Computed values

* Sn3GaRh4Ca2 (P-4m2, #115): DFT (r2SCAN) maximum ρλ over the transport axes 25.9 ×10⁻¹⁶ Ω m²
* Hf2Pd5Pt (Pbam): DFT (r2SCAN) maximum ρλ over the transport axes 58.2 ×10⁻¹⁶ Ω m²
* Sn2ZrSc3N2 (P3m1, #156): DFT (r2SCAN) maximum ρλ over the transport axes 50.4 ×10⁻¹⁶ Ω m²
* Ba5GeBr5 (C2/m, #12): r2SCAN+rVV10 maximum ρλ over the transport axes 75.8 ×10⁻¹⁶ Ω m²
* Ga2Au2Sc5 (Cmce, #64): DFT (r2SCAN) maximum ρλ over the transport axes 35.2 ×10⁻¹⁶ Ω m²
* Sn2Sr (P-3m1, #164): DFT (r2SCAN) maximum ρλ over the transport axes 239 ×10⁻¹⁶ Ω m²
* AlCu5Y6 (Cmmm, #65): DFT (r2SCAN) maximum ρλ over the transport axes 20.6 ×10⁻¹⁶ Ω m²
* Fe2Co5AlB2 (P4/mbm): DFT (r2SCAN) maximum ρλ over the transport axes 27.7 ×10⁻¹⁶ Ω m², spin polarization of the current 72 %
* Al3Mo4Sc2C3 (Cmcm, #63): DFT (r2SCAN) maximum ρλ over the transport axes 28.9 ×10⁻¹⁶ Ω m²
* RhNiAs (Pnma, #62): DFT (r2SCAN) maximum ρλ over the transport axes 32.1 ×10⁻¹⁶ Ω m²
* Ga4ZnNi3La2 (P-4m2, #115): DFT (r2SCAN) maximum ρλ over the transport axes 22.3 ×10⁻¹⁶ Ω m²
* GaCo4Sr2Si3 (P4mm, #99): DFT (r2SCAN) maximum ρλ over the transport axes 22.7 ×10⁻¹⁶ Ω m²
* Pb3La5C (P63/mcm, #193): DFT (r2SCAN) maximum ρλ over the transport axes 93.6 ×10⁻¹⁶ Ω m², spin polarization of the current -42 %
* Ta3Ti2B6 (Cmmm, #65): DFT (r2SCAN) maximum ρλ over the transport axes 29.0 ×10⁻¹⁶ Ω m²
* RhMn2S4 (C2/m, #12): DFT (r2SCAN) maximum ρλ over the transport axes 122 ×10⁻¹⁶ Ω m²
* Sr6CaSn3N2 (Cmmm): DFT (r2SCAN) maximum ρλ over the transport axes 633 ×10⁻¹⁶ Ω m²